First-principles data

BaTlSb(10-10) (P6_3mc, no. 186), 16.7 Å thick film by hybrid DFT (HSE06) => electron affinity χ 2.62 eV
Cu2InAlTe4 (I-42m), (100) surface, 12.2 Å film by hybrid DFT (HSE06) => electron affinity χ 3.59 eV
HfSnPtSe6 (R3), sheet, 1 layer by HISS => electron affinity χ 4.68 eV
MgMnBi2S4Br2(100) (C2/m, no. 12), 12.5 Å thick film by HISS (remark: not the ground state) => electron affinity χ 3.76 eV
Ba2CdB2O6(100) (C2/m, no. 12), 12.7 Å thick film by vdW-DF-cx => electron affinity χ 1.85 eV
OI-hafnium(IV) oxide(010), 5.0 Å thick film by hybrid DFT (HSE06) => electron affinity χ 2.81 eV [experimental value: HfO2 (phase not stated): electron affinity 2.5 eV]
Pb5Se4Te(100) (Immm, no. 71), 8.7 Å thick film by DFT (LDA) => electron affinity χ 3.98 eV
SnSe3 (P21/m), (100) surface, 5.6 Å film by DFT (LDA) => electron affinity χ 4.53 eV
BaSr2Sc2O6(101) (I4/mmm, no. 139), 12.0 Å thick film by r²SCAN+D3(BJ)-ATM => electron affinity χ 1.62 eV
SrSnTeO6 (P312), (11-20) surface, 10.7 Å film by SCAN+rVV10 => electron affinity χ 4.85 eV
Bi3InSb2Te9 (Cm, no. 8), ultrathin sheet, 2-layer slab by rVV10 (remark: doubtful) => electron affinity χ 4.90 eV
Ca2MnI6, Te-on-I substitution in a sheet, 1 of 24 replaced by vdW-DF-C09 (remark: doubtful) => electron affinity χ 5.36 eV
Sr4CaS5 (I4/mmm), (100) surface, 6.3 Å film by DFT (r2SCAN) => electron affinity χ 2.18 eV
AlBNP (P3m1), (11-20) surface, 7.9 Å film by DFT-PBEsol => electron affinity χ 3.53 eV
Pb2OF2(100) (P4_2/nmc, no. 137), 12.3 Å thick film by DFT (r2SCAN) => electron affinity χ 2.91 eV
Pb2Sn4S3Se3(110) (P2/m, no. 10), 3.6 Å thick film by r²SCAN+rVV10 => electron affinity χ 4.00 eV
Ga2AlP3 (Cc), (010) surface, 17.3 Å film by SCAN => electron affinity χ 4.25 eV
SrPb4Se5(010) (Immm, no. 71), 12.2 Å thick film by DFT (r2SCAN) => electron affinity χ 3.03 eV
Sb4STe5 (Cm, no. 8), ultrathin sheet, 2-layer slab by HSE06+D3 (remark: doubtful) => electron affinity χ 4.11 eV
SrMg2P2(11-20) (P-3m1, no. 164), 10.7 Å thick film by HSE12s => electron affinity χ 2.66 eV
CuAl2AsSe2 (I-4m2), (100) surface, 3.9 Å film by PBEsol+D3(BJ) => electron affinity χ 3.73 eV
Ba3IrO6 (C2/m), (010) surface, 12.0 Å film by DFT (r2SCAN) (remark: not the ground state) => electron affinity χ 3.41 eV
RbZnI3 (C2/m), (001) surface, 17.5 Å film by hybrid DFT (HSE06) => electron affinity χ 2.25 eV
BaVAsO6(11-20) (P312, no. 149), 7.5 Å thick film by HLE16 => electron affinity χ 7.06 eV
hafnium(IV) sulfide, ultrathin sheet by DFT (LDA) => electron affinity χ 5.37 eV
Zr2Pt2GaBi(110) (I-42d, no. 122), 11.2 Å thick film by HSEsol+SOC => electron affinity χ 3.96 eV
α-quartz GeO2 (P3121), (10-11) surface, 3.4 Å film by DFT (r2SCAN) => electron affinity χ 5.86 eV
CdHgS2(100) (Pna2_1, no. 33), 14.3 Å thick film by DFT (r2SCAN) => electron affinity χ 4.80 eV
wurtzite-derived Mg2SbN3(100) (Cmc2_1, no. 36), 10.3 Å thick film by vdW-DF3-opt2 => electron affinity χ 3.61 eV
CsYbI3(100) (Pnma, no. 62), 8.6 Å thick film by HSE12 (remark: 4f levels left out) => electron affinity χ 2.08 eV
Pb2SnSeTe2(11-20) (P3m1, no. 156), 6.7 Å thick film by MS0 => electron affinity χ 4.00 eV
BaSrSi(110) (F-43m, no. 216), 13.6 Å thick film by DFT (r2SCAN) => electron affinity χ 2.45 eV